{"formula": "PbB4O7 (lead tetraborate)", "sg": "Pmn2_1", "case": "(100) surface", "xc": "DFT (r2SCAN)", "surface energy [J/m²]": 0.90}
{"formula": "RbTaO3 (rubidium tantalate)", "sg": "R-3", "xc": "hybrid DFT (HSE06)", "total magnetic moment per atom [μ_B/atom]": 0.00}
{"formula": "Nb3S4", "sg": "P6_3/m", "xc": "DFT (r2SCAN)", "density [g/cm3]": 4.95, "E_compound − E_competing phases [meV/atom]": -21, "cohesive energy [eV per atom]": 5.75, "DOS(EF) [per eV per atom]": 0.48}
{"formula": "FeGa2F9", "sg": "P-3m1", "xc": "r²SCAN+rVV10", "total magnetic moment per atom [μ_B/atom]": 0.00}
{"formula": "Mg3Sb2", "sg": "P-3m1", "case": "Ge on Sb's site", "xc": "a hydrogen-like model (on r²SCAN+rVV10's band mass)", "remark": "a hydrogen-like estimate", "depth ΔE of the deepest defect level from the closer of Ec and Ev [eV]": 0.01, "Ge acceptor transition level relative to the VBM [eV]": 0.01}
{"formula": "AsHKNO2", "sg": "R-3", "xc": "hybrid DFT (HSE06)", "calculated minimum direct band gap [eV]": 5.75}
{"formula": "Ba16GaMn7O32", "sg": "C2/m", "xc": "r²SCAN+U", "remark": "the magnetic order is undecided", "maximum local magnetic moment [μ_B]": 2.63, "net magnetization [T]": 0.04, "magnitude of the spin polarisation of the Fermi-level density of states [%]": 13, "energetic preference for ferromagnetism over the lowest-lying alternative ordering [meV per magnetic atom]": -17}
{"formula": "GeSiTi (010) surface", "sg": "Cmcm", "xc": "RPBE", "RPBE adsorption energy of H [eV]": 0.20}
{"formula": "MgCdSe2", "sg": "I-42d", "xc": "r²SCAN+rVV10", "density [g/cm3]": 4.50, "E_compound − E_competing phases [meV/atom]": 13, "cohesive energy [eV per atom]": 3.22}
{"formula": "Mg2V2O7", "sg": "P-1", "case": "(-112) surface", "xc": "DFT (r2SCAN)", "surface energy [J/m²]": 0.66}
{"formula": "PS5Zr4", "sg": "C2/m", "xc": "DFT (r2SCAN)", "Wulff shape elongation": 1.26, "degree of flatness of the equilibrium particle shape": 1.25, "surface area fraction of the dominant form on the equilibrium crystal shape [%]": 34.8, "⟨γ⟩_Wulff [J/m²]": 0.53, "E_f of a 5 nm nanoparticle [eV per atom]": -1.659, "equilibrium crystal shape (ECS) sphericity Ψ": 0.84}
{"formula": "zinc-blende gallium arsenide", "measured": "band gap = 1.4 eV (zincblende), band gap = 1.43 eV (bulk), density = 5.316 g/cm³ (zincblende, 300 K)", "xc": "hybrid DFT (HSE06)", "calculated minimum direct band gap [eV]": 1.28, "calculated fundamental gap including spin–orbit effects [eV]": 1.17, "density [g/cm3]": 5.24, "E_compound − E_competing phases [meV/atom]": -451}
{"formula": "spinel CuInS4Sn", "sg": "Imma", "xc": "the study of doping limits (r²SCAN+rVV10, against HSE06's band edges)", "n-type Fermi-level pinning position below the conduction band edge [eV]": -0.26, "p-type pinning energy relative to the VBM [eV]": 0.61}
{"formula": "C3NbTi2", "sg": "Pnma", "case": "S in dilute solid solution", "xc": "DFT (r2SCAN)", "E_sol(S_C) [eV]": -0.99, "enthalpy of solution of S substituting for C at the solubility limit [eV]": 1.40, "ΔV per S-for-C substitution [Å3]": 9.5}
{"formula": "CuZn2GaTe4", "sg": "I-42m", "case": "(110) surface", "xc": "band alignment (HSE06, as a correction to r²SCAN+rVV10)", "band-edge margin for hydrogen production at pH 7 with the HSE06 hybrid functional [eV]": 0.42, "HSE06 driving force for water oxidation at pH 7 [eV]": 0.10, "HSE06 limiting driving force for water splitting at pH 7 on the most stable surface [eV]": 0.10}
{"formula": "Ti3Pt4Sb4", "sg": "I-42m", "xc": "DFT (r2SCAN)", "B0 [GPa]": 134}
{"formula": "PS4Y5", "sg": "I4/m", "xc": "r²SCAN+rVV10", "V/N [Å³ per atom]": 21.3}
{"formula": "BiCs3Se3 (100) surface", "sg": "P2_13", "xc": "DFT (r2SCAN)", "surface energy [J/m²]": 0.17}
{"formula": "PdTl", "sg": "P63/mmc", "xc": "DFT (r2SCAN)", "density [g/cm3]": 11.90, "E_compound − E_competing phases [meV/atom]": 35, "cohesive energy [eV per atom]": 3.29, "DOS(EF) [per eV per atom]": 0.33}
{"formula": "La6GeSb2", "sg": "Amm2", "xc": "r²SCAN+rVV10", "shear modulus [GPa]": 27, "modulus of elasticity in tension [GPa]": 68}
{"formula": "Nd6P4Te", "sg": "Cmcm", "xc": "DFT (r2SCAN)", "Wulff shape elongation": 1.03, "degree of flatness of the equilibrium particle shape": 1, "surface area fraction of the dominant form on the equilibrium crystal shape [%]": 55, "⟨γ⟩_Wulff [J/m²]": 0.78, "E_f of a 5 nm nanoparticle [eV per atom]": -1.459, "equilibrium crystal shape (ECS) sphericity Ψ": 0.85}
{"formula": "Zr54Os17", "sg": "Immm", "xc": "DFT (r2SCAN)", "heat of formation [eV per atom]": -0.28}
{"formula": "Ge2K2O6Zn", "sg": "C222_1", "xc": "hybrid DFT (HSE06)", "calculated bandgap energy [eV]": 4.81}
{"formula": "Rh2O3(II)-type indium oxide (100) surface", "xc": "band alignment (HSE06, as a correction to r²SCAN+rVV10)", "remark": "about 1.4 eV less on a face of like energy", "minimum band offset relative to CdTe (HSE06) [eV]": -0.27, "HSE06 CBO vs. CdTe at the lowest-energy facet [eV]": -0.27}
{"formula": "N8Zr7", "sg": "P-1", "xc": "DFT (r2SCAN)", "Wulff shape elongation": 1.01, "degree of flatness of the equilibrium particle shape": 1.04, "surface area fraction of the dominant form on the equilibrium crystal shape [%]": 30, "⟨γ⟩_Wulff [J/m²]": 1.47, "E_f of a 5 nm nanoparticle [eV per atom]": -1.716, "equilibrium crystal shape (ECS) sphericity Ψ": 0.83}
{"formula": "BaO6SnSrZr", "sg": "F-43m", "xc": "hybrid DFT (HSE06)", "calculated minimum direct band gap [eV]": 6.11, "calculated fundamental gap including spin–orbit effects [eV]": 6.11}
{"formula": "Sr2CuTeO6", "sg": "I4/m", "xc": "r²SCAN+U", "density [g/cm3]": 6.11, "E_compound − E_competing phases [meV/atom]": -12}
{"formula": "Y3Si4", "sg": "Immm", "case": "(001) surface", "xc": "DFT (r2SCAN)", "work function φ [eV]": 2.56}
{"formula": "Ca3SbBO3", "sg": "P63/mmc", "xc": "hybrid DFT (HSE06)", "calculated minimum direct band gap [eV]": 3.22, "calculated fundamental gap including spin–orbit effects [eV]": 2.71, "density [g/cm3]": 3.42, "E_compound − E_competing phases [meV/atom]": -43}
{"formula": "C36MoSi35", "sg": "P3m1", "xc": "DFT (r2SCAN)", "shear modulus [GPa]": 189, "modulus of elasticity in tension [GPa]": 444}
{"formula": "YBi3O6", "sg": "Ia-3", "xc": "hybrid DFT (HSE06)", "calculated bandgap energy [eV]": 3.57}
{"formula": "Gd2Pt (001) surface", "sg": "Pnma", "xc": "DFT (r2SCAN)", "work function φ [eV]": 2.93}